Simulation summary

According to r2SCAN+rVV10, K$_4$SnSe$_4$ (P$\bar{4}$2$_1$c, No. 114) has a calculated band gap of 2.27 eV.
At the r2SCAN level, SrCaCuScO3S (P4/nmm) shows a calculated band gap of 2.13 eV.